| crystal | space group | method | electrons per atom (filled shells, Zr 4d) | band centre from the Fermi level (filled shells, Zr 4d) [eV] | electrons per atom (filled shells, Sn 5s) | band centre from the Fermi level (filled shells, Sn 5s) [eV] | electrons per atom (filled shells, Sn 5p) | band centre from the Fermi level (filled shells, Sn 5p) [eV] |
|---|---|---|---|---|---|---|---|---|
| Si1 Sn2 Zr6 | P-62m, No. 189 | DFT-r2SCAN | 3.1 | -1.46 | 1.3 | -7.76 | 3.1 | -2.50 |